Simulation summary

| crystal | system | functional | remark | charge-state transition level (1−/1+) under the CBM [eV] | charge-state transition level (1−/1+) referenced to the VBM [eV] |
|---|---|---|---|---|---|
| N occupying the oxygen site in underdense a-InGaZnO4 (ρ = 5.24 g cm⁻³) | on a threefold-coordinated O site with Ga (1.84, 1.84 Å) and Zn (2.04 Å) neighbors in the pristine host | HISS | a learned potential made the glass; not checked against measurements, and a related check on crystals missed; one site in one model | 1.30 | 2.08 |